Simulation summary

With r2SCAN, we obtain for MoMn$_3$N$_4$ (space group I$\bar{4}$2m) a theoretical lowest direct bandgap of 0.62 eV.